{"formula": "Pt2ScSi", "sg": "Cmcm", "xc": "DFT-r2SCAN", "√⟨u²⟩ per Cartesian component for Sc at 298 K [angstrom]": 0.077, "√⟨u²⟩ per Cartesian component for Pt at 298 K [angstrom]": 0.073, "√⟨u²⟩ per Cartesian component for Si at 298 K [angstrom]": 0.070}
{"formula": "Bi4MgTe7", "sg": "P-3m1", "xc": "r2SCAN+rVV10", "specific isochoric heat capacity cv at T = 298 K [J/(g K)]": 0.168}
{"formula": "X1-Gd2O5Si", "case": "at 600 K", "xc": "DFT-r2SCAN", "frequency ω at which the normalized cumulative κL reaches 50% [1/cm]": 60, "frequency ω at which the normalized cumulative κL reaches 90% [1/cm]": 461}
{"formula": "Sr2YTaO6", "sg": "P21/c", "case": "at 300 K", "xc": "DFT-r2SCAN", "median mean free path (MFP) of heat-conducting phonons [nm]": 26, "median heat-carrier speed [km/s]": 2.8, "median lifetime of heat-carrying phonons [ps]": 7.8}
{"formula": "MgMnO7P2", "sg": "C2", "xc": "r2SCAN+U", "ΔHf [eV atom⁻¹]": -2.67}
{"formula": "MgMo2O4", "sg": "Fd-3m", "xc": "PBEsol+U", "static εr": 8.9}
{"formula": "AuBaLaS2Te", "sg": "Cmcm", "xc": "r2SCAN+rVV10", "remark": "has imaginary modes", "minimum phonon frequency (negative if imaginary) [1/cm]": -23, "maximum phonon frequency [1/cm]": 255, "highest Γ-point LO phonon wavenumber [1/cm]": 255}
{"formula": "CdSbS2Br", "sg": "C2/m", "case": "at 300 K", "xc": "r2SCAN+rVV10", "median mean free path (MFP) of heat-conducting phonons [nm]": 8.5, "median heat-carrier speed [km/s]": 1.8, "median lifetime of heat-carrying phonons [ps]": 5.1}